CuCaAs in P-6m2, #187, neutral interstitial oxygen, supercell size: 24 atoms | PBEsol+U | density of states within about 0.4 eV of the Fermi level 0.240 states/eV per atom
La6As3TeSe2 in P-1, Cl substituting for Se, 1 in 6 | r²SCAN | density of states within about 0.4 eV of the Fermi level 0.436 states/eV per atom